Within rSCAN, orthorhombic TiGeSi2O8 (Immm) is found to have a theoretical smallest direct gap of 2.110 eV.
tetragonal AgAs2 (I4/mcm) was studied in MACE-MPA-0 (machine-learned potential), where its formation energy equals 0.3 eV/atom.
tetragonal trisodium orthovanadate (Na3VO4) (I-42m) ((001) in-plane biaxial strain of +1.6%) was studied in GGA-PBE, where its lowest optical phonon at the zone centre (negative if imaginary) equals 139.5 cm⁻¹, its mean electronic relative permittivity equals 2.640, its long-wavelength refractive index (mean over directions) equals 1.625 and its birefringence (extraordinary less ordinary index) equals -0.007.
monoclinic Ni3Nb2O8 (C2/c) was studied in PBE+U, where its formation energy equals -2.2 eV/atom.
Within r²SCAN, monoclinic bismuth(III) bromide (BiBr3) (C2/m) is found to have a theoretical smallest direct gap of 3.042 eV.
orthorhombic Fe2CoPt (Pmm2) ((001) in-plane biaxial strain of +0.8%) was studied in MACE-MPA-0 (machine-learned potential), where its energy relative to the unstrained cell equals 0.411 meV/atom and its mean in-plane stress, positive in tension equals 0.628 GPa.
tetragonal YSc4GaN6 (P4mm) (at 6 GPa) was studied in GGA-PBE (remark: doubtful: the gap is so narrow that the bands may be crossed or inverted), where its theoretical smallest direct gap equals 0.043 eV.
Within LAK, Sr2TiNbO6 (P4/mmm) (+2.4% uniaxial strain along [110]) is found to have a theoretical band gap of 0.0 eV.
Within MACE-MPA-0 (machine-learned potential), hexagonal MoCu (P-6m2) is found to have a formation energy of 0.4 eV/atom.
Hf3ZrO8 (P-4m2) was studied in PBE0, where its theoretical smallest direct gap equals 6.858 eV.
Within r²SCAN, tetragonal Pb2SbTaO6 (P4/mmm) is found to have a volume of 14 Å³/atom.
Within PET-OMAD-S (machine-learned potential), rock-salt CaS (Fm-3m) is found to have a shear modulus (Hill average) of 40.14 GPa, a Young's modulus (Hill average) of 98.94 GPa, an elastic constant C11 of 134.7 GPa, an elastic constant C12 of 25.07 GPa, an elastic constant C44 of 32.52 GPa and a Poisson's ratio (Hill average) of 0.232.
Within r²SCAN, rutile zinc(II) fluoride (P4_2/mnm) (uniaxial strain ∥ [001]: -1.5%) (remark: doubtful) is found to have a hole mass (harmonic mean over directions) of 1.707 m_e.
A nanosheet of boron nitride (BN) (+3% in-plane biaxial strain) was studied in GGA-PBEsol, where its energy relative to the unstrained cell equals 49.23 meV/atom and its mean in-plane stress, positive in tension equals 9.408 N/m.
Within PBE+D3(BJ), trigonal SnSeTe (P-3m1) (using the WSeTe cell parameters) is found to have a density of states within about 0.2 eV of the Fermi level of 0.558 states/eV per atom.
monoclinic B2NP (Cm) ((001) in-plane biaxial strain of +1.5%) was studied in HSE06@PBE, where its theoretical smallest direct gap equals 1.962 eV.
trigonal ordered ZnS0.5Se0.5 (P3m1) (uniaxial strain ∥ [11-20]: +3%) was studied in GGA-PBEsol, where its volume equals 21 Å³/atom.
Within WC, cubic SrTiO3 (Pm-3m) (+3% uniaxial strain along [111]) is found to have a theoretical band gap of 1.6 eV. Experiment gives unstrained SrTiO3 (cubic perovskite, Pm-3m) a band gap of 3.2 eV.
Within GGA-PBEsol, monoclinic TiPdSi2 (P2_1/m) ((100) in-plane biaxial strain of +1.2%) is found to have a longest distance from Pd to its first shell of neighbours of 2.714 Å and a strain normal to the (100) plane of -1.339 %.
Within GGA-PBEsol, Si2As2O (Cmc21) (on the lattice of Si2P2O) is found to have a mean distance to the nearest neighbour of 1.921 Å and a mean distance from the As site to its 3 nearest neighbours of 2.344 Å.
Within DFT-LDA, Na6SbBi (P-6m2) (+1% uniaxial strain along [1-100], other dimensions held) (remark: doubtful: the gap is so narrow that the bands may be crossed or inverted) is found to have a theoretical band gap of 0.1 eV.
orthorhombic Mn3AgZn4 (Cmmm) was studied in GGA-PBEsol, where its net magnetic moment equals 1.1 μB/atom.
tetragonal Ba3SnTi2O9 (P4/mmm) (at 16 GPa) was studied in PET-OMat-S (machine-learned potential), where its volume equals 13 Å³/atom.
orthorhombic LaNbN2Br2 (Pmm2) was studied in PBE+D3(BJ), where its mean electron effective mass equals 0.69 m_e.
Within GGA-PBEsol, trigonal ordered Ge0.5Si0.5C (P3m1) ((11-20) in-plane biaxial strain of +1.2%) (remark: without LO-TO splitting) is found to have a highest zone-center phonon frequency of 771 cm-1.
Within HSE, orthorhombic CsCuO (Cmcm) is found to have a theoretical band gap of 2.3 eV.
Within PET-OMat-S (machine-learned potential), spinel MgLu2S4 ((001) in-plane biaxial strain of +2.4%) is found to have an energy relative to the unstrained cell of 6.266 meV/atom and a mean in-plane stress, positive in tension of 1.766 GPa.
In3Ga3N4As2 (P3m1) (+0.5% biaxial strain in the (10-10) plane) was studied in GGA-PBE, where its density of states within about 0.4 eV of the Fermi level equals 0.083 states/eV per atom, its energy relative to the unstrained cell equals 0.464 meV/atom and its mean in-plane stress, positive in tension equals 0.870 GPa.
lithium formate monohydrate (LiCH3O3) was studied in optB88-vdW, where its theoretical band gap equals 5.2 eV.
Within GGA-PBE, trigonal PtOTe (P3m1) (remark: without LO-TO splitting) is found to have a highest zone-center phonon frequency of 299 cm-1.
tetragonal Pb2AlTaO6 (P4/mmm) was studied in MACE-MPA-0 (machine-learned potential), where its bulk modulus equals 170 GPa.
Within GGA-PBE, cubic TiIn (Pm-3m) is found to have a density of states within about 0.2 eV of the Fermi level of 1.458 states/eV per atom, a mean Fermi velocity of 2.361 10⁵ m/s, a spin polarisation near the Fermi level of 5.74 %, a largest spin moment on one atom of 0.292 μB and an energy relative to the CuPt type structure of -5.39 meV/atom.